Computed values

Compound & Space group & Case & Functional & Remark & Result & experimental value \\
\hline
hexagonal AsLiSr & P6$_{3}$/mmc, hexagonal & - & hybrid DFT (HSE06) & - & calculated E$_{g}$ (direct) 1.936 eV & - \\
Hf2SnS4Te2 & P3m1 & -1.6% biaxial strain in the (0001) plane & revTPSS & - & DOS within ~0.2 eV of E$_{F}$ 0.274 states/eV per atom & - \\
hexagonal Cu$_{3}$V & P6$_{3}$/mmc, hexagonal & - & hybrid DFT (HSE06) & not the ground state & DOS within ~0.2 eV of E$_{F}$ 0.338 states/eV per atom; spin polarisation in the vicinity of the Fermi level 0.69 %; highest spin moment of any atom 2.464 μB; energy difference ΔE with respect to the P4/mmm phase -38.21 meV atom⁻¹ & - \\
tetragonal Al$_{4}$YZr$_{2}$ & I4/mmm, tetragonal & - & DFT (r2SCAN) & - & mean atomic volume 20.6 Å³/atom & - \\
cubic BaO$_{3}$Zr & Pm-3m, cubic & - & GLLB-SC & doubtful & orientationally averaged effective hole mass (harmonic average) 1.330 m0 & - \\
rhombohedral AgInSe$_{2}$ & R3m, rhombohedral & ordered, space group Pm, 50% unlike pairs & hybrid DFT (HSE06) & - & calculated electronic band gap 0.00 eV & AgInSe2 (I-42d): band gap 1.2 eV \\
LiO2Br & P42/ncm & -2.4% biaxial strain in the (001) plane & DD-RSH-CAM & - & calculated E$_{g}$ (direct) 4.890 eV & - \\
orthorhombic Rh$_{5}$Zr & Cmmm, orthorhombic & - & DFT (PBEsol) & - & mean atomic volume 14.5 Å³/atom & - \\
monoclinic La$_{5}$Sn$_{4}$ & C2/m, monoclinic & - & DFT (PBEsol) & without LO-TO splitting & top zone-centre optical mode 154 1/cm & - \\
triclinic C$_{14}$H$_{16}$Cu$_{2}$N$_{8}$S$_{4}$ & P-1, triclinic & pressure: 1.5 GPa & PBEsol+SOC & - & highest spin moment of any atom 0.418 μB; maximum absolute site-resolved orbital moment m$_{orb}$ 0.021 μB & - \\
Zr5TaGe4 & P4/m & +2% biaxial strain in the (001) plane & PET-OMAD-S (machine-learned potential) & - & mean atomic volume 18.8 Å³/atom & - \\
monoclinic AlCu$_{2}$InO$_{4}$ & P2/m, monoclinic & - & mBJ & doubtful & orientationally averaged effective hole mass (harmonic average) 1.377 m0 & - \\
rhombohedral GeSeSnTe & R3m, rhombohedral & (10-10)-plane biaxial strain: -1% & DFT-LDA & - & calculated electronic band gap 0.29 eV & - \\
tetragonal AuHgSc & P4/mmm, tetragonal & - & DFT-LDA & - & DOS within ~0.2 eV of E$_{F}$ 0.470 states/eV per atom & - \\
orthorhombic HfIr$_{3}$Ta$_{2}$Zn$_{6}$ & Cmm2, orthorhombic & - & DFT (PBEsol) & without LO-TO splitting & top zone-centre optical mode 202 1/cm & - \\
Y3Si2C2 & I4/mmm & on the lattice of U3Si2C2 & DFT (PBEsol) & - & mean nearest-neighbor separation 2.059 Å; average distance from the Y site to the atoms in its nearest-neighbour shell 2.770 Å & - \\
rhombohedral LiO$_{6}$RhSi$_{2}$ & R3, rhombohedral & - & DFT (r2SCAN) & - & orientationally averaged effective hole mass (harmonic average) 3.096 m0 & - \\
tetragonal CoV$_{2}$ & I4/mcm, tetragonal & - & DFT (PBEsol) & without LO-TO splitting & top zone-centre optical mode 395 1/cm & - \\
Cs2K2HfS4 & C222 & - & r²SCANh & - & calculated electronic band gap 3.70 eV & - \\
rhombohedral Co$_{4}$Fe$_{3}$ & R3, rhombohedral & - & PBEsol+DMFT & - & maximum dynamically screened moment of a d shell in the paramagnetic state 1.795 μB; highest instantaneous on-site magnetic moment of the d electrons 2.391 μB; quasiparticle mass enhancement 3.111 & - \\
C24H56BiI9N4 & P-1 & - & DFT (PBEsol) & - & formation energy per atom -0.29 eV/atom & - \\
orthorhombic CaPbSr & Pnma, orthorhombic & - & DFT-LDA & doubtful: the gap is so narrow that the bands may be inverted & m$_{e}$* 0.13 m0 & - \\
monoclinic C$_{14}$H$_{8}$S$_{2}$ & P2$_{1}$/c, monoclinic & pressure: 4 GPa & optB88-vdW & - & m$_{e}$* 1.51 m0 & - \\
monoclinic CuF$_{5}$Hg & C2/m, monoclinic & - & DFT (PBEsol) & - & a 9.955 Å; b-axis lattice constant 3.840 Å; unit cell dimension c 6.411 Å; D$_{calc}$ 6.231 g/cm^3; mean nearest-neighbor separation 1.935 Å; lattice parameter β (conventional cell) 128.7 ° & - \\